First-principles data

SiF3(N(SiH3)2) + H2O2 → SiF3(OOH) + SiH3(NHSiH3) (in water), undissociated solutes at 1 mol L⁻¹ in pure water, no explicit solvent molecules by DLPNO-CCSD(T)/CBS//B3LYP-D4 plus ωB97M-V/SMD solvation (remark: checked against only a few measurements) → change in Gibbs energy on reaction at 25 °C 0.7 kJ mol⁻¹
Cu in Fm-3m, S on Cu's site by RPBE (remark: the same calculation in PBEsol missed its lab check) → isotropic elastic dipole (positive for lattice expansion) 3.1 eV
interstitial H in an Ru(0001)-electroded amorphous SiO2 stack with an areal O excess of 1.1 nm⁻², distance to the outermost electrode plane 1.1 Å, interface 1, sheet density 10.5×10¹³ cm⁻² by GGA-PBEsol (remark: one site in one model; only its sign was checked against measurements) → change in electron barrier height, ΔΦ_B,n (positive = higher EWF) 0.01 eV
the reaction CNH2* → NH2* + C* on Si-terminated C54-TiSi2(111) by harmonic transition-state theory on optB88-vdW//rev-vdW-DF2 (remark: the same calculation in rev-vdW-DF2 missed its lab check on barriers; the surface itself rearranges) → base-10 logarithm of the per-site reverse rate constant in s⁻¹ at 300 °C and unit coverages -0.5
the aqueous equilibrium [SbCl(OH)5]⁻ ⇌ [SbOCl(OH)4]²⁻ + H⁺ by PBE0-D3(BJ)/SMD//B3LYP-D4 with 12 explicit outer waters (remark: the same calculation in ωB97M-V/SMD missed its lab check; the method's mean absolute error on like measurements is 2.2 log units) → −log K_a at 25 °C 11.0
transition state for the gas-phase protolysis reaction MoF6 + HCOOH → Mo(HCOO)F5 + HF, singlet pathway by ωB97X-V → imaginary frequency magnitude 80 1/cm, net Hirshfeld charge on the first reactant moiety -0.05 e
NF3 adsorbate on Si–CH3-functionalized α-cristobalite SiO2(101) (Si–CH3: 4.9 nm⁻²), coverage 0.61 per nm², reacted: split into CH3NF2 (with CH3 from the surface, unbound) and F (on Si), 1 F-N bond opened by ωB97M-V//r2SCAN+rVV10 (remark: not checked against measurements; other products may be lower) → reactive adsorption energy from the gas (negative if exothermic) -3.55 eV
Hf(OMe)4 adsorbed on W(110), with half a layer of O in threefold hollows (2×1), adsorbed without dissociation, 0.88/nm² by rev-vdW-DF2 → shortest bond from adsorbate Hf to surface O 2.16 Å
wurtzite Al0.75Sc0.25N with B on 8.33% of the cation sites, stress-free, one quasi-random Al32Sc12B4N48 cell by r2SCAN meta-GGA → open-circuit LA velocity along c, v_L^D 9.37 km/s
three-step thermal ALD of MoSi2 with MoF5, SiCl4 and H2 pulses, in that order, on Si-terminated tetragonal MoSi2(112), doses: 10 Pa for 2 s then 100 Pa for 10 s then 100 Pa for 10 s, with 5 s purges by a mean-field microkinetic model on r2SCAN+rVV10//rev-vdW-DF2 (worse than guessing on published processes) (remark: this model missed its lab check; growth from the precursor alone may be false; saturation is unsure, as dense layers rebuild the surface; unlimited, CVD-like growth from an endless supply of gas, off the film's composition; the outcome rests on a by-product's vapour pressure, which is very unsure) → net Mo GPC at 200 °C 11 atoms/nm², net Si GPC at 200 °C 0.00 atoms/nm²
amorphous-phase In2O3, O atom (bonded to 4 In at 2.08 to 2.26 Å), pristine, quenched model 3 by LAK on r2SCAN geometries (remark: such values missed their lab check; a learned potential made the glass) → oxygen-17 quadrupolar coupling C_Q 1.49 MHz
the reaction CH3CH2CH2C* → CH3CH2CHC* + H* on Al/Rh-terminated RhAl(110) by rev-vdW-DF2 (remark: this method missed its lab check) → intrinsic activation energy of the surface step, from the adsorbed reactant 0.48 eV
a bilayer of H-MoSTe (Te-Mo-S from the bottom) on MoSe2 in AbA CbC stacking, sites lettered from the bottom, anions in capitals, strained to a common lattice by DFT-LDA (remark: not checked against measurements) → relative energy with respect to AbA BaB stacking 52.61 meV per unit cell, vertical distance between the nearest atomic planes of adjacent layers 3.477 Å, potential step (top vacuum minus bottom vacuum) -1236.6 mV, rigid-layer shear mode frequency 7.7 1/cm, LB mode frequency (rigid-layer approximation) 24.4 1/cm
vacancy-compensated Sc-doped Pca2₁ HfO2, Sc on 6.25% of cation sites and vacancies on 1.56% of O sites, (001) epitaxial film, +1% biaxial strain, alloy modeled by one Hf30Sc2O63 SQS by r2SCAN+rVV10 → average transverse effective charge Z*_T of Sc 3.90 e, average transverse effective charge Z*_T of Hf 5.17 e, average transverse effective charge Z*_T of O -2.59 e
diamond-cubic germanium, Te(Ge), +2 charge state, 1 × 10²⁰ defects per cm³, excluding phonon scattering by free carriers by r2SCAN + T-matrix and Boltzmann transport (remark: this method missed its lab check on dopants that give free carriers) → phonon thermal conductivity at 200 K 62.9 W/m-K, phonon thermal conductivity at 400 K 33.6 W/m-K, phonon thermal conductivity at 600 K 23.0 W/m-K
polar orthorhombic ZrO2 with Ti substituting for 6.25% of the cations, cell relaxed to zero stress, single Zr30Ti2O64 SQS, all units switched together via the tetragonal structure by GGA-PBEsol (remark: the same calculation in r2SCAN+rVV10 missed its lab check; real films switch at far lower fields) → homogeneous-switching coercive field from the path's steepest slope, forward 8.6 MV/cm, intrinsic coercive field from the maximum slope of the switching path, backward 10.0 MV/cm